Task: estimate the hybrid DFT (HSE06) result for Sc substituting for La in CaLaFe2O6 [Pmn21] (1 in 4) (remark: doubtful: the cell isn't fully relaxed).
Answer: DOS within ~0.4 eV of EF 0.091 states/eV per atom, spin polarization around the Fermi energy 100 %, total spin magnetic moment of the cell 36 μ_B and max. atomic spin moment ms 3.904 μ_B